Q: What does HSEsol give for Ag1 Br6 Cs2 Cu1 (I4/mmm)?
A: The volume is 31 Å³ per atom.